Simulation summary

| crystal | space group | case | theory | remark | E_form at the VBM (q = +3) [eV] | E_form at the VBM (q = +2) [eV] | E_form at the VBM (q = 0) [eV] | E_form at the VBM (q = -1) [eV] | E_form at the VBM (q = -2) [eV] |
|---|---|---|---|---|---|---|---|---|---|
| Ga3AlN4 | Cm | Ni_Ga, site 2a at 0 0 0, in the growth that favours it most | r2SCAN with HSE06 band edges | further charges may be stable | 3.17 | 2.76 | 3.31 | 5.56 | 9.87 |